N vacancy with added F near the interface of h-BN on monolayer MoS₂, 1.8 Å into the h-BN from interface 1
functional: r2SCAN+rVV10
remark: one site in one model; includes a wider rearrangement of the stack; its depth differs with its charge; not checked against measurements
binding energy (positive if bound) relative to a free F atom (Fermi level at the CBM of monolayer MoS2): 5.29 eV

an N dangling bond (backed by two Ga and one Al) with added F near the interface of Si3N4 on the polar faces of Al0.25Ga0.75N, 1.0 Å into the Al0.25Ga0.75N from interface 2, the N face, (000-1), of Al0.25Ga0.75N against Si3N4
functional: HSE06 hybrid DFT
remark: one site in one model; the defect moves or rebonds away from this site; the site was built around H, so may be tight; a lower structure may be missing; the passivant doesn't stay bonded at the defect; its depth differs with its charge; not checked against measurements
binding energy (positive if bound) relative to a free F atom (charge -1 before and after): 3.16 eV
binding energy (positive if bound) relative to a free F atom (Fermi level at mid-gap of Al0.25Ga0.75N): 3.30 eV
binding energy (positive if bound) relative to a free F atom (Fermi level at the CBM of Al0.25Ga0.75N): 5.16 eV

N vacancy with added F near the interface of SiO₂ on the polar faces of GaN, Ga-face GaN(0001)/SiO₂, interface no. 1, 3.9 Å on the GaN side
functional: HSE06 hybrid DFT
remark: one site in one model; not checked against measurements
binding energy (positive if bound) relative to a free F atom (charge +2 before and after): 6.21 eV
binding energy (positive if bound) relative to a free F atom (charge +1 before and after): 3.96 eV
binding energy (positive if bound) relative to a free F atom (charge 0 before and after): 4.53 eV
binding energy (positive if bound) relative to a free F atom (Fermi level at the VBM of GaN): 5.64 eV
binding energy (positive if bound) relative to a free F atom (Fermi level at mid-gap of GaN): 5.08 eV
binding energy (positive if bound) relative to a free F atom (Fermi level at the CBM of GaN): 4.27 eV

an O vacancy with added F near the interface of amorphous HfO2 on amorphous SiO2, 2.0 Å into the amorphous HfO2 from interface 1
functional: HSE06 hybrid DFT
remark: one site in one model; not checked against measurements
binding energy (positive if bound) relative to a free F atom (Fermi level at the CBM of amorphous HfO2): 3.57 eV

F at an O vacancy near the interface of SiO₂ with the polar faces of 4H-SiC, d = 0.7 Å into a-SiO₂ from interface 2, 4H-SiC(000-1) C face / a-SiO₂
functional: HSE06 hybrid DFT
remark: one site in one model; its depth differs with its charge; not checked against measurements
binding energy (positive if bound) relative to a free F atom (charge 0 before and after): 4.58 eV
binding energy (positive if bound) relative to a free F atom (charge -1 before and after): 6.76 eV
binding energy (positive if bound) relative to a free F atom (Fermi level at the VBM of 4H-SiC): 4.58 eV
binding energy (positive if bound) relative to a free F atom (Fermi level at mid-gap of 4H-SiC): 4.58 eV
binding energy (positive if bound) relative to a free F atom (Fermi level at the CBM of 4H-SiC): 5.92 eV

an O vacancy with added F near the interface of amorphous HfO2 on amorphous Al2O3, 0.1 Å into the amorphous Al2O3 from interface 1
functional: HISS
remark: one site in one model; a nearby site is lower; a lower state of another sort isn't counted; includes a wider rearrangement of the stack; not checked against measurements
binding energy (positive if bound) relative to a free F atom (charge +1 before and after): 7.38 eV

near-interface Si dangling bond (three O neighbours) with an extra F, SiO₂ on Si(111), z = 4.8 Å into amorphous SiO₂, with z = 0 at interface 2
functional: HSE06 hybrid DFT
remark: one site in one model; the site was built around H, so may be tight; a lower structure may be missing; not checked against measurements
binding energy (positive if bound) relative to a free F atom (charge 0 before and after): 6.95 eV
binding energy (positive if bound) relative to a free F atom (Fermi level at the VBM of Si): 6.94 eV
binding energy (positive if bound) relative to a free F atom (Fermi level at mid-gap of Si): 6.95 eV
binding energy (positive if bound) relative to a free F atom (Fermi level at the CBM of Si): 6.95 eV

an O vacancy with added F near the interface of amorphous ZrO2 on amorphous Al2O3, 0.1 Å into the amorphous Al2O3 from interface 1
functional: HSE06 hybrid DFT
remark: one site in one model; includes a wider rearrangement of the stack; a lower structure may be missing; not checked against measurements
binding energy (positive if bound) relative to a free F atom (charge +2 before and after): 2.88 eV
binding energy (positive if bound) relative to a free F atom (Fermi level at the VBM of amorphous ZrO2): 3.10 eV
binding energy (positive if bound) relative to a free F atom (Fermi level at mid-gap of amorphous ZrO2): 4.85 eV

a regular Si-Si bond with added F near the interface of SiO2 on relaxed Si0.5Ge0.5(001), 0.7 Å into the Si0.5Ge0.5 from interface 2
functional: HSE06 hybrid DFT
remark: one site in one model; not checked against measurements
binding energy (positive if bound) relative to a free F atom (charge 0 before and after): 3.45 eV
binding energy (positive if bound) relative to a free F atom (Fermi level at the VBM of Si0.5Ge0.5): 3.95 eV

F-decorated V_As near the interface between Al₂O₃ and cation-terminated In₀.₅Ga₀.₅As(001), 4.9 Å into the In₀.₅Ga₀.₅As from interface 1, its upper cation-terminated (001) face against Al₂O₃
functional: HSE06 hybrid DFT
remark: one site in one model; includes a wider rearrangement of the stack; not checked against measurements
binding energy (positive if bound) relative to a free F atom (charge +2 before and after): 5.56 eV
binding energy (positive if bound) relative to a free F atom (charge +1 before and after): 4.30 eV
binding energy (positive if bound) relative to a free F atom (charge 0 before and after): 4.99 eV
binding energy (positive if bound) relative to a free F atom (Fermi level at the VBM of In0.5Ga0.5As): 5.00 eV
binding energy (positive if bound) relative to a free F atom (Fermi level at mid-gap of In0.5Ga0.5As): 4.74 eV
binding energy (positive if bound) relative to a free F atom (Fermi level at the CBM of In0.5Ga0.5As): 4.67 eV